tetragonal Ir12Co2Ru (#87) | r2SCAN | magnetic moment 0.31 μB per atom
Ir3Co (I4/mmm), +2% uniaxial strain along [001] | HSE06 | magnetic moment 0.68 μB per atom